Computed values

lithium niobate-type MgO3Ti
functional: r2SCAN meta-GGA
lattice thermal conductivity along a at 300 K by the Boltzmann equation in r2SCAN: 12.74 W/(m K)
lattice thermal conductivity along b at 300 K by the Boltzmann equation in r2SCAN: 12.74 W/(m K)
lattice thermal conductivity along c at 300 K by the Boltzmann equation in r2SCAN: 12.19 W/(m K)
free path beyond which half of the heat is carried at 300 K by the Boltzmann equation in r2SCAN: 31.1 nm
mean lattice thermal conductivity with one isotope of each element at 300 K by the Boltzmann equation in r2SCAN: 12.72 W/(m K)
share of the heat-carrying phonons' scattering that is by four-phonon collisions at 300 K by the Boltzmann equation in r2SCAN: 4.0 %
measured: MgO3Ti (R-3): thermal conductivity = 6.7 W/(m K) (ceramic, 298 K, 1.7% porosity)

monoclinic NaO3P (P2_1/c, No. 14)
functional: r2SCAN meta-GGA
lattice thermal conductivity along a at 300 K by the Boltzmann equation in r2SCAN: 1.35 W/(m K)
lattice thermal conductivity along b at 300 K by the Boltzmann equation in r2SCAN: 1.04 W/(m K)
lattice thermal conductivity along c at 300 K by the Boltzmann equation in r2SCAN: 1.11 W/(m K)
free path beyond which half of the heat is carried at 300 K by the Boltzmann equation in r2SCAN: 6.5 nm
mean lattice thermal conductivity with one isotope of each element at 300 K by the Boltzmann equation in r2SCAN: 1.11 W/(m K)
share of the heat-carrying phonons' scattering that is by four-phonon collisions at 300 K by the Boltzmann equation in r2SCAN: 17.1 %

orthorhombic Cl2I2Nb (Immm, No. 71)
functional: r2SCAN+rVV10
lattice thermal conductivity along a at 300 K by the Boltzmann equation in r2SCAN: 4.22 W/(m K)
lattice thermal conductivity along b at 300 K by the Boltzmann equation in r2SCAN: 0.97 W/(m K)
lattice thermal conductivity along c at 300 K by the Boltzmann equation in r2SCAN: 0.83 W/(m K)
free path beyond which half of the heat is carried at 300 K by the Boltzmann equation in r2SCAN: 24.1 nm
mean lattice thermal conductivity with one isotope of each element at 300 K by the Boltzmann equation in r2SCAN: 2.02 W/(m K)
share of the heat-carrying phonons' scattering that is by four-phonon collisions at 300 K by the Boltzmann equation in r2SCAN: 17.6 %

rhombohedral BiSSbTe2 (R3m, No. 160)
functional: r2SCAN+rVV10
lattice thermal conductivity along a at 300 K by the Boltzmann equation in r2SCAN: 1.95 W/(m K)
lattice thermal conductivity along b at 300 K by the Boltzmann equation in r2SCAN: 1.95 W/(m K)
lattice thermal conductivity along c at 300 K by the Boltzmann equation in r2SCAN: 0.52 W/(m K)
free path beyond which half of the heat is carried at 300 K by the Boltzmann equation in r2SCAN: 22.4 nm
mean lattice thermal conductivity with one isotope of each element at 300 K by the Boltzmann equation in r2SCAN: 1.48 W/(m K)
share of the heat-carrying phonons' scattering that is by four-phonon collisions at 300 K by the Boltzmann equation in r2SCAN: 10.9 %

rhombohedral CaSb2Te4 (R-3m, No. 166)
functional: r2SCAN+rVV10
lattice thermal conductivity along a at 300 K by the Boltzmann equation in r2SCAN: 2.69 W/(m K)
lattice thermal conductivity along b at 300 K by the Boltzmann equation in r2SCAN: 2.69 W/(m K)
lattice thermal conductivity along c at 300 K by the Boltzmann equation in r2SCAN: 0.90 W/(m K)
free path beyond which half of the heat is carried at 300 K by the Boltzmann equation in r2SCAN: 19.5 nm
mean lattice thermal conductivity with one isotope of each element at 300 K by the Boltzmann equation in r2SCAN: 2.11 W/(m K)
share of the heat-carrying phonons' scattering that is by four-phonon collisions at 300 K by the Boltzmann equation in r2SCAN: 10.0 %

zinc-blende InAs (F-43m)
functional: r2SCAN+rVV10
lattice thermal conductivity along a at 300 K by the Boltzmann equation in r2SCAN: 26.83 W/(m K)
lattice thermal conductivity along b at 300 K by the Boltzmann equation in r2SCAN: 26.83 W/(m K)
lattice thermal conductivity along c at 300 K by the Boltzmann equation in r2SCAN: 26.83 W/(m K)
free path beyond which half of the heat is carried at 300 K by the Boltzmann equation in r2SCAN: 429.7 nm
mean lattice thermal conductivity with one isotope of each element at 300 K by the Boltzmann equation in r2SCAN: 26.89 W/(m K)
share of the heat-carrying phonons' scattering that is by four-phonon collisions at 300 K by the Boltzmann equation in r2SCAN: 24.0 %
measured: thermal conductivity = 27.3 W/(m K) (cubic, 300 K), thermal conductivity = 27 W/(m K) (zincblende)

monoclinic GeSi2Te6 (C2/c, No. 15)
functional: r2SCAN+rVV10
lattice thermal conductivity along a at 300 K by the Boltzmann equation in r2SCAN: 1.10 W/(m K)
lattice thermal conductivity along b at 300 K by the Boltzmann equation in r2SCAN: 0.79 W/(m K)
lattice thermal conductivity along c at 300 K by the Boltzmann equation in r2SCAN: 0.86 W/(m K)
free path beyond which half of the heat is carried at 300 K by the Boltzmann equation in r2SCAN: 21.2 nm
mean lattice thermal conductivity with one isotope of each element at 300 K by the Boltzmann equation in r2SCAN: 0.93 W/(m K)
share of the heat-carrying phonons' scattering that is by four-phonon collisions at 300 K by the Boltzmann equation in r2SCAN: 10.9 %

tetragonal hafnium zirconium oxide HfZrO4 (P-4m2, No. 115)
functional: r2SCAN meta-GGA
lattice thermal conductivity along a at 300 K by the Boltzmann equation in r2SCAN: 3.91 W/(m K)
lattice thermal conductivity along b at 300 K by the Boltzmann equation in r2SCAN: 3.91 W/(m K)
lattice thermal conductivity along c at 300 K by the Boltzmann equation in r2SCAN: 2.99 W/(m K)
free path beyond which half of the heat is carried at 300 K by the Boltzmann equation in r2SCAN: 1.5 nm
mean lattice thermal conductivity with one isotope of each element at 300 K by the Boltzmann equation in r2SCAN: 3.61 W/(m K)
share of the heat-carrying phonons' scattering that is by four-phonon collisions at 300 K by the Boltzmann equation in r2SCAN: 13.0 %